Compound & System & Functional & Remark & Result \\
\hline
first transition state in the aqueous cleavage of the Si-O bond of Si(OH)3-OSi(CH3)3 (a cluster model of a silylated oxide or low-k film) by OH⁻ & 3 further explicit waters, etchant at 1 mol/L, associative path; at this point: Si-O forms & B3LYP-D4/C-PCM & - & Si-O distance (bond to the leaving group) 1.661 Å; magnitude of the imaginary frequency 197 cm-1; Si-O distance (forming bond) 2.325 Å; angle between the forming bond and the bond to the leaving group 177 degrees \\
first intermediate in the aqueous cleavage of the Si-O bond of Si(OSiH3)2(O⁻)-OSiH3 (a cluster model of SiO2 in an alkali) by acid hydrolysis with H3O⁺ & 3 further explicit waters, etchant at 1 mol/L, associative path; at this point: adduct & B3LYP-D4/C-PCM & - & Si-O distance (bond to the leaving group) 1.657 Å \\
the second transition state in the aqueous cleavage of the Si-O bond of Si(NH2)2(OH)-OSiH3 (a cluster model of silicon oxynitride) by H2PO4⁻ & 3 further explicit waters, etchant at 1 mol/L, associative path; at this point: Si-O breaks and H transfer & B3LYP-D4/C-PCM & - & Si-O distance (bond to the leaving group) 2.286 Å; magnitude of the imaginary frequency 116 cm-1 \\
intermediate in the aqueous cleavage of the Si-O bond of Si(OH)3-OAl(OH)3⁻ (a cluster model of a silicate of Al) by acid hydrolysis with H3O⁺ & 3 further explicit waters, etchant at 1 mol/L, associative path; at this point: adduct & B3LYP-D4/C-PCM & - & Si-O distance (bond to the leaving group) 1.779 Å \\
first intermediate in the dissolution of SiO$_2$ in water, hydrolysing the Si-O bond of the cluster model Si(OH)$_3$-OSi(OH)$_3$ & 6 further explicit waters, in pure water, associative path; at this point: adduct & B3LYP-D4/C-PCM & - & Si-O distance (bond to the leaving group) 1.661 Å \\
TS2 for Si–O bond cleavage in Si(OH)$_2$F-OSiH$_3$ (SiO$_2$ cluster model) by aqueous OH⁻ & 4 further explicit waters, etchant at 1 mol/L, associative path; at this point: Si-O breaks & B3LYP-D4/C-PCM & - & Si-O distance (bond to the leaving group) 2.408 Å; magnitude of the imaginary frequency 84 cm-1 \\
second transition state in the aqueous cleavage of the Si-O bond of Si(C6H5)(OH)2-OSiH3 (a cluster model of a low-k film or a silane's monolayer) by HF with H3O⁺ & 3 further explicit waters, etchant at 1 mol/L, its parts already together, associative path; at this point: H transfer & B3LYP-D4/C-PCM & - & Si-O distance (bond to the leaving group) 1.837 Å; magnitude of the imaginary frequency 464 cm-1 \\
transition state of the gas-phase ligand exchange Al(CH3CH(CH3)O)(CH3)2 + SiCl(CH3)3 → Al(CH3)2Cl + Si(CH3)3(OCH(CH3)2) & on the singlet potential energy surface & ωB97X-D3(BJ) & - & Si-O distance (forming bond) 2.12 Å; Si-O Mayer bond order (forming bond) 0.39 \\
first intermediate in the aqueous cleavage of the Si-O bond of Si(OSiH3)(OH)F-OSiH3 (a cluster model of SiO2) by HF with H3PO4 & 3 further explicit waters, etchant at 1 mol/L, its parts already together, associative path; at this point: adduct & B3LYP-D4/C-PCM & a structure keeps a stray imaginary mode & Si-O distance (bond to the leaving group) 1.652 Å \\
first transition state in the aqueous cleavage of the Si-O bond of SiF-O at a bridgehead of the cage Si(OSiH2O)3SiH (a cluster model of SiO2) by HF & 3 further explicit waters, etchant at 1 mol/L, associative path; at this point: Si-F forms and H transfer & B3LYP-D4/C-PCM & - & Si-O distance (bond to the leaving group) 1.627 Å; magnitude of the imaginary frequency 235 cm-1; Si-F distance (forming bond) 2.268 Å; angle between the forming bond and the bond to the leaving group 80 degrees \\
first intermediate in the aqueous cleavage of the Si-O bond of Si(OSi(OH)3)F2-OSi(OH)3 (a cluster model of SiO2) by water (helped by H3PO4) & 3 further explicit waters, etchant at 1 mol/L, associative path; at this point: adduct & B3LYP-D4/C-PCM & - & Si-O distance (bond to the leaving group) 1.635 Å \\
H2O + Si(OH)$_2$F-OSi(OH)$_3$ (SiO$_2$ cluster model) in water, fourth transition state of Si-O bond cleavage & 4 further explicit waters, in pure water, associative path; at this point: Si-O breaks & B3LYP-D4/C-PCM & - & Si-O distance (bond to the leaving group) 2.240 Å; magnitude of the imaginary frequency 120 cm-1 \\